Calculated properties

gallium zinc oxide (amorphous, 5 Ga per 1 Zn), Ga atom (with a share of the trapped electrons; neighbours O at 1.95, 1.97, 2.09 and 2.24 Å; nearest metal Zn at 2.34 Å; 3.68 Å from the defect) at interstitial H (charge -1; as a hydroxyl; nearest metals Zn at 2.5 Å, Ga at 2.5 Å, Zn at 2.6 Å, Ga at 2.8 Å and Ga at 3.0 Å) by r2SCAN (remark: a learned potential made the glass; metals trap two of the electrons) → change in atomic-sphere s occupancy Δn$_s$ (same atom, with the defect minus without) 0.14